Relaxed structures from a DFT study of the reaction CH3(g) + H* → CH4(g) (abstraction by a radical) at a surface Sn atom next to Ge on H-covered Ge(001)-2×1

They can include metastable forms and reference structures, such as a clean host or a free molecule. Learned potentials proposed many of the starting structures, and made any amorphous part.

A slab (CGe111H51Sn, net moment 1 μB), relaxed in r2SCAN+rVV10 with the first 64 atoms held:
164
Lattice="16.001 0 0 0 16.001 0 0 0 27.5" pbc="T T F"
H 2 0.829 6
H 6 0.829 6
H 10.001 0.829 6
H 14.001 0.829 6
H 2 3.171 6
H 6 3.171 6
H 10.001 3.171 6
H 14.001 3.171 6
H 2 4.829 6
H 6 4.829 6
H 10.001 4.829 6
H 14.001 4.829 6
H 2 7.171 6
H 6 7.171 6
H 10.001 7.171 6
H 14.001 7.171 6
H 2 8.83 6
H 6 8.83 6
H 10.001 8.83 6
H 14.001 8.83 6
H 2 11.172 6
H 6 11.172 6
H 10.001 11.172 6
H 14.001 11.172 6
H 2 12.83 6
H 6 12.83 6
H 10.001 12.83 6
H 14.001 12.83 6
H 2 15.172 6
H 6 15.172 6
H 10.001 15.172 6
H 14.001 15.172 6
Ge 2 2 7
Ge 6 2 7
Ge 10.001 2 7
Ge 14.001 2 7
Ge 2 6 7
Ge 6 6 7
Ge 10.001 6 7
Ge 14.001 6 7
Ge 2 10.001 7
Ge 6 10.001 7
Ge 10.001 10.001 7
Ge 14.001 10.001 7
Ge 2 14.001 7
Ge 6 14.001 7
Ge 10.001 14.001 7
Ge 14.001 14.001 7
Ge 0 2 8.414
Ge 4 2 8.414
Ge 8.001 2 8.414
Ge 12.001 2 8.414
Ge 0 6 8.414
Ge 4 6 8.414
Ge 8.001 6 8.414
Ge 12.001 6 8.414
Ge 0 10.001 8.414
Ge 4 10.001 8.414
Ge 8.001 10.001 8.414
Ge 12.001 10.001 8.414
Ge 0 14.001 8.414
Ge 4 14.001 8.414
Ge 8.001 14.001 8.414
Ge 12.001 14.001 8.414
Ge 4.028 0.002 9.819
Ge 7.968 0.001 9.82
Ge 12.039 0.002 9.817
Ge 15.97 0 9.822
Ge 4.023 3.999 9.816
Ge 7.972 4.003 9.824
Ge 12.034 4.004 9.824
Ge 15.973 3.998 9.817
Ge 4.028 8.001 9.822
Ge 7.967 8.001 9.824
Ge 12.034 8.003 9.824
Ge 15.967 8.001 9.823
Ge 4.035 11.999 9.826
Ge 7.977 11.997 9.83
Ge 12.023 11.997 9.831
Ge 15.97 12.002 9.821
Ge 1.999 -0.001 11.149
Ge 10.006 0.001 11.133
Ge 1.999 3.999 11.149
Ge 1.997 8.001 11.149
Ge 10.001 8.014 11.148
Ge 2.001 12 11.148
Ge 10.001 4.015 11.16
Ge 9.997 11.976 11.182
Ge 5.995 -0.001 11.311
Ge 5.995 3.988 11.305
Ge 14.008 3.994 11.311
Ge 5.995 7.997 11.319
Ge 14.001 8.003 11.324
Ge 6.007 11.994 11.326
Ge 14.002 12.004 11.316
Ge 14.003 15.999 11.32
Ge 2.001 1.999 12.512
Ge 10.008 2.001 12.5
Ge 1.998 6 12.51
Ge 10.008 6.037 12.531
Ge 1.997 10 12.512
Ge 2 14 12.512
Ge 10.005 14.009 12.501
Ge 9.988 9.97 12.572
Ge 5.997 1.999 12.776
Ge 14.004 1.999 12.779
Ge 5.99 5.99 12.768
Ge 14.013 5.989 12.769
Ge 5.997 9.989 12.795
Ge 13.999 10.01 12.781
Ge 5.998 14.006 12.774
Ge 13.998 14 12.783
Ge 8.122 2.006 14.047
Ge 8.103 6 14.048
Ge 8.118 14.042 14.044
Ge 0.119 1.999 14.072
Ge 3.883 1.998 14.072
Ge 11.885 1.992 14.066
Ge 0.119 5.997 14.071
Ge 3.881 5.997 14.067
Ge 11.907 5.985 14.065
Ge 0.115 10.002 14.071
Ge 3.876 9.999 14.073
Ge 8.09 9.997 14.128
Ge 11.901 9.987 14.101
Ge 0.116 14 14.07
Ge 3.883 14 14.07
Ge 11.878 13.995 14.071
Ge 8.755 0.02 15.326
Ge 0.754 3.998 15.333
Ge 3.25 3.999 15.331
Ge 8.759 4.007 15.315
Ge 11.251 3.992 15.324
Ge 0.747 7.999 15.33
Ge 3.243 7.997 15.33
Ge 0.752 12.001 15.333
Ge 3.247 12.001 15.333
Ge 11.228 12.002 15.338
Ge 8.729 12.054 15.301
Ge 0.753 15.999 15.332
Ge 3.248 15.999 15.332
Ge 11.247 15.998 15.33
Ge 11.491 7.959 15.42
Sn 8.943 8.392 16.082
H 12.347 7.967 16.702
H 8.189 12.081 16.741
H 3.784 0 16.774
H 8.207 0.012 16.763
H 11.783 0.008 16.772
H 8.215 3.948 16.752
H 0.22 3.999 16.776
H 3.788 4.003 16.773
H 11.786 4 16.768
H 6.792 6.84 16.785
H 0.214 7.995 16.773
H 3.782 7.992 16.772
H 0.217 12.001 16.775
H 3.784 12.002 16.775
H 11.752 12.026 16.784
H 0.218 15.999 16.775
H 9.335 9.693 17.19
C 7.667 7.169 17.341
H 8.224 6.3 17.688
H 7.37 7.784 18.189

A slab (Ge111H47Sn, net moment 1 μB), relaxed in r2SCAN+rVV10 with the first 64 atoms held:
159
Lattice="16.001 0 0 0 16.001 0 0 0 27.5" pbc="T T F"
H 2 0.829 6
H 6 0.829 6
H 10.001 0.829 6
H 14.001 0.829 6
H 2 3.171 6
H 6 3.171 6
H 10.001 3.171 6
H 14.001 3.171 6
H 2 4.829 6
H 6 4.829 6
H 10.001 4.829 6
H 14.001 4.829 6
H 2 7.171 6
H 6 7.171 6
H 10.001 7.171 6
H 14.001 7.171 6
H 2 8.83 6
H 6 8.83 6
H 10.001 8.83 6
H 14.001 8.83 6
H 2 11.172 6
H 6 11.172 6
H 10.001 11.172 6
H 14.001 11.172 6
H 2 12.83 6
H 6 12.83 6
H 10.001 12.83 6
H 14.001 12.83 6
H 2 15.172 6
H 6 15.172 6
H 10.001 15.172 6
H 14.001 15.172 6
Ge 2 2 7
Ge 6 2 7
Ge 10.001 2 7
Ge 14.001 2 7
Ge 2 6 7
Ge 6 6 7
Ge 10.001 6 7
Ge 14.001 6 7
Ge 2 10.001 7
Ge 6 10.001 7
Ge 10.001 10.001 7
Ge 14.001 10.001 7
Ge 2 14.001 7
Ge 6 14.001 7
Ge 10.001 14.001 7
Ge 14.001 14.001 7
Ge 0 2 8.414
Ge 4 2 8.414
Ge 8.001 2 8.414
Ge 12.001 2 8.414
Ge 0 6 8.414
Ge 4 6 8.414
Ge 8.001 6 8.414
Ge 12.001 6 8.414
Ge 0 10.001 8.414
Ge 4 10.001 8.414
Ge 8.001 10.001 8.414
Ge 12.001 10.001 8.414
Ge 0 14.001 8.414
Ge 4 14.001 8.414
Ge 8.001 14.001 8.414
Ge 12.001 14.001 8.414
Ge 4.031 0 9.82
Ge 7.969 0 9.82
Ge 12.037 0 9.818
Ge 15.971 0 9.821
Ge 4.029 3.999 9.818
Ge 7.974 4.002 9.826
Ge 12.029 4.002 9.825
Ge 15.971 3.999 9.819
Ge 4.033 8 9.825
Ge 7.967 8 9.825
Ge 12.028 8 9.829
Ge 15.967 8.001 9.823
Ge 4.029 12.002 9.818
Ge 7.974 11.999 9.826
Ge 12.029 11.998 9.825
Ge 15.972 12.002 9.819
Ge 2.001 0 11.148
Ge 10.006 0 11.136
Ge 2 3.999 11.147
Ge 1.999 8.001 11.147
Ge 2 12.002 11.147
Ge 10.001 4.011 11.166
Ge 9.993 8.001 11.163
Ge 10.001 11.99 11.166
Ge 5.998 0 11.315
Ge 14.004 0 11.318
Ge 5.997 3.993 11.311
Ge 14.005 3.996 11.313
Ge 6.002 8 11.327
Ge 14 8.001 11.324
Ge 5.997 12.008 11.311
Ge 14.005 12.006 11.313
Ge 2.001 2 12.511
Ge 10.004 1.994 12.504
Ge 1.998 6 12.509
Ge 10 6.017 12.548
Ge 1.998 10.001 12.509
Ge 10.001 9.984 12.548
Ge 2.001 14.001 12.511
Ge 10.005 14.007 12.504
Ge 6 1.997 12.778
Ge 14.003 1.999 12.779
Ge 5.99 5.986 12.775
Ge 14.006 5.991 12.775
Ge 5.99 10.015 12.775
Ge 14.006 10.011 12.775
Ge 6 14.005 12.778
Ge 14.003 14.002 12.779
Ge 0.118 2 14.069
Ge 3.883 1.999 14.07
Ge 8.121 1.976 14.058
Ge 11.885 1.997 14.065
Ge 8.083 5.948 14.087
Ge 0.118 5.998 14.068
Ge 3.878 5.997 14.067
Ge 11.906 5.998 14.086
Ge 0.118 10.003 14.068
Ge 3.879 10.005 14.067
Ge 11.906 10.003 14.087
Ge 8.084 10.054 14.086
Ge 0.119 14.002 14.07
Ge 3.884 14.001 14.07
Ge 8.122 14.026 14.057
Ge 11.885 14.004 14.065
Ge 0.753 0.001 15.331
Ge 3.248 0 15.332
Ge 8.758 0 15.331
Ge 11.252 0 15.331
Ge 0.751 4 15.331
Ge 3.246 3.999 15.331
Ge 8.751 3.957 15.319
Ge 11.248 3.991 15.329
Ge 0.752 8.001 15.326
Ge 3.248 8.001 15.325
Ge 0.752 12.002 15.331
Ge 3.247 12.002 15.331
Ge 8.751 12.046 15.317
Ge 11.247 12.01 15.33
Ge 11.407 8 15.396
Sn 8.715 8.001 15.617
H 0.217 0 16.773
H 3.784 0.001 16.774
H 8.214 -0.001 16.77
H 11.789 0.001 16.772
H 0.214 4 16.772
H 3.783 4.002 16.772
H 8.217 3.954 16.761
H 11.775 3.979 16.775
H 0.22 8 16.769
H 3.784 8.002 16.767
H 12.119 8.001 16.76
H 0.216 12.001 16.773
H 3.784 12 16.773
H 8.214 12.047 16.759
H 11.772 12.024 16.776
